DFT results

[PET-OMAD-S (machine-learned potential)] LuAuSn (F-43m), +1.6% uniaxial strain along [001], other dimensions held: energy relative to the unstrained structure = 2.421 meV atom⁻¹, uniaxial tensile stress (negative in compression) = 2.030 GPa